| crystal | system | functional | remark | result |
|---|---|---|---|---|
| low-density amorphous structure of InGaZnO4 at 5.53 grams per cubic centimetre | O atom (neighbours Zn at 1.93 Å (which has 4 O), Zn at 2.01 Å (4 O), In at 2.17 Å (5 O), In at 2.43 Å (5 O)), pristine structure from quench run 1, 1 eV line broadening, absolute energy scale set by the measured peak of ZnO | LAK with a full core hole on r2SCAN geometries | such values missed their lab check; a learned potential made the glass | X-ray absorption onset E_onset at the O K edge (0.25 Mb criterion) 531.48 eV; E_centroid (O K-edge XAS, 528–548 eV) 538.07 eV; position of the 1st of 2 absorption peaks at the O K edge 534.2 eV; photon energy of O K-edge absorption peak 2 of 2 540.0 eV |
| silanol-terminated SiO2 (α-cristobalite, (101) face) with 4.9 single ≡Si–OH sites per nm² | O atom (in C2H7O2Si; bonded to H and O; accepting an H bond from O, donating an H bond to O) of the adsorbed product of the step O-SiMe2(NMe2)* + H2O2 → O-SiMe2(OOH)* + HNMe2 (earlier: SiMe2(NMe2)2 binds at O-H and loses NMe2 as HNMe2), surface concentration Γ = 0.61 nm⁻² | HSE06 ΔSCF on r2SCAN+rVV10 geometries | not checked against measurements; the product may have lower forms; less sure, as electrons probably drifted into a level that the hole pulls down | O 1s binding energy shift relative to the O atom bonded to H and O in gas-phase H2O2 -1.51 eV |